Calculated properties

Li–Br pair (neutral atoms, isolated), lowest state found, referenced to the free atoms by scalar-relativistic PBE0 (remark: not checked against measurements) -> interaction energy (0.8 Å apart) 58.61 eV, interaction energy (0.9 Å apart) 39.43 eV, interaction energy (1 Å apart) 26.90 eV, interaction energy (1.1 Å apart) 17.82 eV, interaction energy (1.2 Å apart) 11.07 eV, interaction energy (1.3 Å apart) 6.141 eV
gas-phase ion-pair formation e⁻ + HfCp2Me → HfCp2⁺ + CH3⁻ + e⁻ by B2GP-PLYP-D3(BJ)//ωB97X-D3(BJ) (remark: not checked against measurements) -> thermochemical threshold energy at 0 K 8.55 eV
amorphous In-Ga-Zn-O (In:Ga:Zn = 10:1:1), In atom (bonded to 6 O; 2.81 Å from the defect) at interstitial H (charge +1; as a hydroxyl; nearest metals In at 2.6 Å, In at 2.7 Å, In at 2.8 Å, Ga at 3.0 Å and In at 3.2 Å) by r2SCAN meta-GGA (remark: such values missed their lab check, which had only other elements; a learned potential made the glass) -> quadrupole coupling C_Q of ¹¹⁵In -133 MHz, field-gradient asymmetry η 0.56
diamond cubic silicon, substitutional N impurity (N_Si), 1E20 defects/cm3 of charge -1, N relaxes away from the ideal site, phonon scattering by carriers not included by r2SCAN + T-matrix and Boltzmann transport (remark: this method missed its lab check on dopants that give free carriers) -> lattice thermal conductivity at 300 K (free paths limited by boundaries to 20 nm) 12.6 W/(m K), lattice thermal conductivity at 300 K (free paths limited by boundaries to 100 nm) 22.9 W/(m K), lattice thermal conductivity at 300 K (free paths limited by boundaries to 1000 nm) 35.2 W/(m K)
SiF2 adsorbate on the (0001) surface of α-quartz SiO2 with a geminal silanol coverage of 9.7 per nm², molecular adsorption, coverage 0.70 nm⁻² by ωB97M-V//r2SCAN+rVV10 (remark: the same calculation in r2SCAN+rVV10 missed its lab check) -> adsorption energy (negative if bound) -0.58 eV
grain boundary diffusion of H along the Σ3(111)[1-10] symmetric tilt boundary of fcc Rh by RPBE (remark: the same calculation in r2SCAN missed its lab check) -> activation energy including any defect formation (along [1-10]) 0.35 eV, activation energy including any defect formation (along [11-2]) 0.35 eV, activation energy in the easiest direction minus the bulk's -0.02 eV, activation energy in the easiest direction minus the bulk's, plus the segregation energy -0.01 eV
GeSi3 (P-4m2), Sb on Ge's site, an ordered alloy by HSE06 hybrid DFT (remark: a further charge may be stable; this method missed its lab check) -> highest stable charge 1 e, lowest stable charge 0.00 e
amorphous In-Ga-Zn-O (In:Ga:Zn = 3:1:1), O atom (bonded to 4 In; 3.43 Å from the defect) at interstitial H (charge -1; as H on metal; nearest metals In at 1.9 Å, In at 2.1 Å, In at 2.9 Å, In at 3.2 Å and In at 3.7 Å) by r2SCAN meta-GGA (remark: such values missed their lab check; a learned potential made the glass; usually not the lowest form at this charge; includes a lasting rearrangement of the glass) -> quadrupole coupling C_Q of ¹⁷O -2.95 MHz, field-gradient asymmetry η 0.89
reaction of HF(aq) with the low-k SiOCH model cluster Si(CH3)3-CH3 that cleaves the Si–C bond, with 3 extra water molecules treated explicitly, 1 mol L⁻¹ etchant, direct pathway involving no adduct by ωB97M-V/SMD//B3LYP-D4 (remark: this method missed its lab check) -> gas-phase electronic part of the Gibbs energy barrier at 25 °C 197.9 kJ/mol, continuum solvation part of the Gibbs energy barrier at 25 °C -78.4 kJ/mol, zero-point part of the Gibbs energy barrier at 25 °C -3.3 kJ/mol, thermal enthalpy part of the Gibbs energy barrier at 25 °C 3.4 kJ/mol, entropic (-TΔS) part of the Gibbs energy barrier at 25 °C 41.5 kJ/mol
gaseous Ru(allyl)I(CO), name: (allyl)(carbonyl)iodoruthenium by ωB97M-V//ωB97X-D3(BJ) (remark: not checked against measurements; probably a little low, as the bonds to iodine come out too short) -> vertical electron affinity 0.98 eV, anion vertical detachment energy 2.88 eV
CN on Si-terminated t-WSi2(112), in-plane cell area 1.24 nm² by optB88-vdW//rev-vdW-DF2 (remark: not checked against measurements; the surface itself rearranges) -> mean formation energy per adsorbate (4.8 per nm², against CH4(g), NH3(g) and H2(g)) 2.31 eV, mean formation energy per adsorbate (9.6 per nm², against CH4(g), NH3(g) and H2(g)) 2.52 eV
Hf0.5Zr0.5O2/SiO2 (IL)/Si(001), Zr atom (bonded to 6 O at 1.97 to 2.21 Å; 4.9 Å into the amorphous Hf0.5Zr0.5O2 from the SiO2/Hf0.5Zr0.5O2 interface nearest the channel's upper face) in a stack by r2SCAN ΔSCF on HSE06 geometries (remark: atoms' shifts narrowly missed their lab check; one small model of the interface; a final state kept from drawing electrons into an empty level) -> core-level Zr 3d binding-energy shift (relative to the mean line inside the amorphous Hf0.5Zr0.5O2) -0.04 eV
(111)-oriented CoSi2 with a bare surface ending in the atomic planes Si, Co, Si, O atom (bonded to C, and to Si of the surface; accepting an H bond from O) of intact adsorbed acetylacetone (enol), 0.91 nm⁻² coverage by r2SCAN ΔSCF on r2SCAN+rVV10 geometries (remark: its lab check passed, but had no case like this) -> core-level O 1s binding energy (from the Fermi level, calibrated to one measured line) 531.19 eV
amorphous Ga-Zn oxide (Ga:Zn = 5:1), O atom (neighbours Ga at 1.88 Å (which has 4 O), Ga at 1.98 Å (4 O), Ga at 2.05 Å (5 O), Zn at 2.15 Å (4 O); 3.74 Å from the defect) at an O vacancy holding one H (charge -1; as H on metal; the missing O was bonded to 3 Ga; nearest metals Ga at 1.3 Å, Ga at 2.0 Å, Ga at 2.4 Å, Ga at 3.0 Å and Ga at 3.5 Å) by LAK ΔSCF on r2SCAN geometries (remark: not checked against measurements; a learned potential made the glass; metals trap two of the electrons, and in HSE06 such forms are almost never as stable as charge +1; without the cell's charged background, about 0.2 eV higher per unit of positive charge) -> core-level O 1s binding-energy shift (relative to its element's mean in the defect-free film) 0.25 eV
Ir(111), with a quarter layer of O in fcc hollows (2×2), C atom (bonded to H and 2 C, and to O of the surface) of intact adsorbed aniline, coverage 0.98 per nm² by r2SCAN ΔSCF on r2SCAN+rVV10 geometries (remark: not checked against measurements; a bond of the surface opens) -> core-level C 1s binding-energy shift (relative to C bonded to H and 2 C in gaseous aniline, 1.39 and 1.39 Å from its heavy neighbours, after adding the adsorbate-free surface's work function) 1.27 eV, initial-state part of the C 1s shift (relative to C bonded to H and 2 C in gaseous aniline, 1.39 and 1.39 Å from its heavy neighbours, after adding the adsorbate-free surface's work function) 3.30 eV, final-state (screening) part of the C 1s shift (relative to C bonded to H and 2 C in gaseous aniline, 1.39 and 1.39 Å from its heavy neighbours, after adding the adsorbate-free surface's work function) -2.03 eV
the reaction Mo(NH3)F5* → Mo(NH3)F4* + F* on Mo/N-terminated β-Mo2N(001) by harmonic transition-state theory on optB88-vdW//rev-vdW-DF2 (remark: the same calculation in rev-vdW-DF2 missed its lab check on barriers) -> log10 of the forward rate constant in s⁻¹ (200 °C) 11.3, log10 of the forward rate constant in s⁻¹ (300 °C) 11.7, log10 of the forward rate constant in s⁻¹ (400 °C) 11.9, log10 of the backward rate constant in s⁻¹ (300 °C, per site at unit coverages) -5.5
H atom transfer from adsorbed CH2CH to the Al-terminated RuAl(100) surface, leaving CH2C* by harmonic transition-state theory on RPBE//rev-vdW-DF2 -> log10 of the forward rate constant in s⁻¹ (200 °C) -0.4, log10 of the forward rate constant in s⁻¹ (300 °C) 1.7, log10 of the forward rate constant in s⁻¹ (400 °C) 3.2, log10 of the backward rate constant in s⁻¹ (300 °C, per site at unit coverages) 10.0
wet-etch step in which aqueous H2PO4⁻ breaks the Mo-O bond of the MoO3 cluster model MoO2(OH)-OMoO2OH, extra explicit waters: 3, etchant: 1 M, path: new group binds to the metal first by ωB97M-V/C-PCM//B3LYP-D4 (remark: this method missed its lab check; the vibrations don't confirm a saddle; includes the metal's uptake of water; the metal may hold too few waters; forms with a further bridge, which can be much lower, were left out) -> Gibbs energy of the second transition state relative to the separated reactants (Mo-O breaks, 25 °C) -28.3 kJ/mol
gaseous SiF4, name: silicon tetrafluoride by PBE0-D3(BJ)//ωB97X-D3(BJ) (remark: not checked against measurements; the ion is at best metastable) -> anion vertical detachment energy 2.36 eV
otherwise unpassivated Si(001)-(2×1), reaction Cl* + H* → HCl(g) (recombinative desorption) at neighbouring atoms of two dimers in one row (Si-Cl and Sn-H), A = 2.36 nm² per surface cell by rev-vdW-DF2//r2SCAN+rVV10 (remark: not checked against measurements; a state with two lone dangling bonds may have a lower, spin-polarized form) -> reaction energy (to the separated products) 1.44 eV, reaction energy (to the adsorbed products, before desorption) 1.39 eV, desorption energy of the gaseous product 0.05 eV
InGaZnO4 in the amorphous state, H atom (neighbours Zn at 1.63 Å (which has 3 O), Ga at 1.90 Å (4 O); nearest O at 2.46 and 2.55 Å) at interstitial H (charge -1; as H on metal; nearest metals Zn at 1.6 Å, Ga at 1.9 Å, Zn at 2.7 Å, Zn at 3.0 Å and Zn at 3.6 Å) by HSE06 on r2SCAN geometries (remark: such values missed their lab check, which had only other elements; a learned potential made the glass; usually not the lowest form at this charge) -> quadrupole coupling C_Q of ²H 0.060 MHz, field-gradient asymmetry η 0.40
gaseous MnCp(OH)⁺, quintet, cation of: (cyclopentadienyl)(hydroxo)manganese by ωB97X-D3(BJ) -> Hirshfeld charge on the Mn atom 0.64 e, Hirshfeld charge on the cyclopentadienyl ligand 0.48 e, Hirshfeld charge on the hydroxo ligand -0.12 e, Hirshfeld spin population on the Mn atom 4.01, Hirshfeld spin population on the cyclopentadienyl ligand -0.16, Hirshfeld spin population on the hydroxo ligand 0.16
aqueous cleavage of the Si-N bond of Si(OPO(OH)2)(OH)2-NHSiH3 (a cluster model of nitride in phosphoric acid) by acid hydrolysis with H3O⁺, associative attack at 1 molar etchant, with 3 more water molecules included explicitly by PBE0-D3(BJ)/SMD//B3LYP-D4 (remark: this method missed its lab check; the change with temperature is unreliable; ωB97M-V's Si-N barriers are far below those from measured etch rates) -> log10 of the Eyring rate per bond in s⁻¹ (80 °C, 1 mol/L of etchant) 8.0, log10 of the Eyring rate per bond in s⁻¹ (160 °C, 1 mol/L of etchant) 6.9
gas-phase reaction Ga(tBu)3 + NH3 → Ga(tBu)2(NH2) + isobutane by ωB97M(2)//PBE0-D3(BJ) (remark: not checked against measurements; the barrier from the reactants' complex may be much higher) -> activation enthalpy at 298 K (one step, from separated reactants) 65.3 kJ/mol
TiN(111), with a full layer of NH in the places of the next N, etch step *Ti + *NH2 + HF(g) → *Ti-F + NH3(g) (HF turning NH2 into NH3; once the site has reacted with 1 HF), surface area of 0.93 nm² per cell by RPBE//r2SCAN+rVV10 (remark: not checked against measurements; a better way to the gas may need less) -> desorption energy of the gaseous product 0.11 eV
SiH2Cl(ads) → SiHCl(ads) + H(ads) on the W(110) surface by RPBE//rev-vdW-DF2 (remark: not checked against measurements) -> reaction energy (each species adsorbed separately) -0.42 eV
clean Cu(111), O atom (bonded to C, and to Cu of the surface) of intact adsorbed CF3COOH, 1.14 nm⁻² coverage by PBEsol ΔSCF on r2SCAN+rVV10 geometries (remark: not checked against measurements) -> core-level O 1s binding-energy shift (relative to O bonded to C in gaseous CF3COOH, after adding the adsorbate-free surface's work function) -2.30 eV
clean monoclinic HfO2(001) slab, C atom (bonded to 3 H and C) of intact adsorbed EtOH, 0.95 nm⁻² coverage by r2SCAN ΔSCF on r2SCAN+rVV10 geometries (remark: its lab check passed, but had no case like this; the surface is metastable, as it has a lower form; at best metastable, as a reacted form is lower) -> core-level C 1s binding energy (from the vacuum level of the adsorbate-free surface, calibrated to one measured line) 290.99 eV
α-Al2O3 (R-3c), C on Al's site next to Ca on Al's site, charge 0, C1 symmetry, atom: the defect's C, with 3 O as neighbours by r2SCAN meta-GGA -> on-site force constant (stiffest axis, with all other atoms held) 82.9 eV/Å², on-site force constant (middle axis, with all other atoms held) 61.5 eV/Å², on-site force constant (softest axis, with all other atoms held) 21.9 eV/Å²
LiBi (P4/mmm) by r2SCAN + spin-orbit coupling + Boltzmann transport (remark: the same calculation in r2SCAN missed its lab check) -> phonon-limited resistivity at 673 K (along a) 34.5 μΩ cm, phonon-limited resistivity at 673 K (along c) 92.8 μΩ cm, phonon-limited resistivity at 673 K (averaged over directions) 43.6 μΩ cm
amorphous ternary oxide containing indium and gallium in a mole ratio of 1 to 2, In atom (neighbours O at 2.06, 2.11, 2.14, 2.16 and 2.22 Å; nearest metal In at 2.95 Å; 2.22 Å from the defect) at an O vacancy (charge +1; the missing O was bonded to 2 In and 2 Ga; nearest metals Ga at 1.8 Å, In at 2.1 Å, In at 2.2 Å, Ga at 2.5 Å and Ga at 3.8 Å) by LAK on r2SCAN geometries (remark: not checked against measurements; a learned potential made the glass; the isotropic part lacks core polarization; this form is never the stable one in HSE06) -> isotropic ¹¹⁵In hyperfine coupling 48.0 MHz, principal ¹¹⁵In hyperfine value (smallest in size) 38.0 MHz, principal ¹¹⁵In hyperfine value (middle in size) 39.0 MHz, principal ¹¹⁵In hyperfine value (largest in size) 68.0 MHz
O-enriched Mo(110)/a-Al2O3/Mo(110) stack (+6.2 O/nm²), interface-2 by r2SCAN meta-GGA (remark: one small model of the interface; the same calculation in HSE06 failed its lab check) -> electron barrier from the Fermi level to the oxide's CBM 1.40 eV